Q: What does r2SCAN+SOC give for the (100) SnCuPt4 surface in No. 12 (8.8 Å thick layer)?
A: The theoretical VBM–CBM gap is 0.0 eV.